Calculated properties

Compound; Symmetry; Case; Functional; Result
Zr₂Pd₉Ga; #123; titanium dopant on a zirconium site, substitution level 1/4; optB88-vdW; density of states within about 0.4 eV of the Fermi level 0.373 states/eV per atom
PdAu₂Sn₆; #12; (100) slab, slab thickness = 20.2 Å; vdW-DF-cx; density of states within about 0.2 eV of the Fermi level 0.462 states/eV per atom
LaNi₂Al₃; #191; yttrium dopant on a lanthanum site, substitution level 1/9; hybrid DFT (HSE06); density of states within about 0.4 eV of the Fermi level 0.480 states/eV per atom
Ti₂Ni; #140; (100) slab, slab thickness = 11.9 Å; DFT-PBEsol; density of states within about 0.2 eV of the Fermi level 1.517 states/eV per atom